Formula  Space group  Case  Functional  Result
Ni2Cu2Ge  P-3m1, no. 164  on the lattice of Ni2Zn2Ge  DFT-r2SCAN  mean NN distance 2.411 Å; mean bond length between the Cu site and its 8 nearest neighbours 2.567 Å
Pb3MgSnS5  R3m, no. 160  on the lattice of Pb3CdSnS5  DFT-HSE06  mean NN distance 2.885 Å; mean bond length between the Mg site and its 6 nearest neighbours 2.744 Å